Computed values

Crystal & Case & Functional & Remark & Net spin on all the Ni atoms [electrons] & Net spin on all the Si atoms [electrons] \\
\hline
Si (silicon) & substitutional Ni, spin-1/2 center with charge -1, near-Cs symmetry & PBEsol on HSE06 geometries & not the lowest state that a search found; the ground state is unsure & 0.28 & 0.71 \\